Simulation summary

When cubic HgKRbTe (F-43m) is calculated with PET-OMat-S (machine-learned potential), the longitudinal speed of sound in a polycrystal is 2.228 km/s, the transverse speed of sound in a polycrystal is 1.282 km/s and the elastic Debye temperature is 124.5 K.

We ran r²SCAN on orthorhombic Ga3AlZn4Ca2 (C222) and found that its longitudinal speed of sound in a polycrystal is 4.696 km/s, its transverse speed of sound in a polycrystal is 2.642 km/s and its elastic Debye temperature is 329.4 K.

We ran PBEsol on orthorhombic Pd2Ni4Mg3Sb3 (Imm2) and found that its longitudinal speed of sound in a polycrystal is 4.512 km/s, its transverse speed of sound in a polycrystal is 2.046 km/s and its elastic Debye temperature is 277.6 K.

We ran PBEsol on orthorhombic La3Ag5MgCa3 (Imm2) and found that its longitudinal speed of sound in a polycrystal is 3.568 km/s, its transverse speed of sound in a polycrystal is 1.829 km/s and its elastic Debye temperature is 206.1 K.